Calculated properties

HSE06 gives MnAlGe [Pmmn] (spins up-down-up-down) (remark: doubtful: it includes the strain energy of another functional's geometry) a relative total energy (ferromagnetic start = 0) of 6.821 meV per Mn atom. WC predicts that MnAl₂Ga [P6₃/mmc, no. 194] (spiral magnetic structure, 90° turn angle) (remark: doubtful: it includes the strain energy of another functional's geometry) has a relative total energy (ferromagnetic start = 0) of 7.902 meV per Mn atom. PBEsol gives Mn₄SnSb₃ [P6̄m2, no. 187] (spiral magnetic structure, 120° turn angle) (remark: doubtful) a relative total energy (ferromagnetic start = 0) of 73.38 meV per Mn atom. LDA predicts that Hf₂MnNi₃ [R3̄m, no. 166] (moments aligned ↑↑↓↓) (remark: doubtful) has a relative total energy (ferromagnetic start = 0) of 55.54 meV per Mn atom. WC predicts that dimanganese nitride [P3̄1m, no. 162] (magnetic ordering: UUD) (remark: doubtful) has a relative total energy (ferromagnetic start = 0) of -28.83 meV per Mn atom. LDA gives ScMnAsO [P4/nmm] (spins up-up-down-down) (remark: doubtful: it includes the strain energy of another functional's geometry) a relative total energy (ferromagnetic start = 0) of 87.06 meV per Mn atom. LDA gives FeB-type manganese monoboride [Pnma, no. 62] (spiral magnetic structure, 90° turn angle) (remark: doubtful: it includes the strain energy of another functional's geometry) a relative total energy (ferromagnetic start = 0) of 36.15 meV per Mn atom. r2SCAN gives Mn₃Cu₃Se₈ [R3̄m, no. 166] (120° spin configuration) (remark: doubtful) a relative total energy (ferromagnetic start = 0) of 63.28 meV per Mn atom. r2SCAN gives MnBPb [P2₁/m, no. 11] (spiral magnetic structure, 90° turn angle) (remark: doubtful) a relative total energy (ferromagnetic start = 0) of 70.86 meV per Mn atom. AM05 predicts that CoMnVS₄ [Cm, no. 8] (magnetic ordering: UUD) (remark: doubtful: it includes the strain energy of another functional's geometry) has a relative total energy (ferromagnetic start = 0) of 42.74 meV per Mn atom. LDA gives Mn₃Ge [Pm3̄m, no. 221] (magnetic ordering: UUD) (remark: doubtful: it includes the strain energy of another functional's geometry) a relative total energy (ferromagnetic start = 0) of 32.94 meV per Mn atom. sX-LDA gives MnSb₄Se₇ [C2/m, no. 12] (magnetic ordering: UUD) (remark: doubtful) a relative total energy (ferromagnetic start = 0) of 1.332 meV per Mn atom.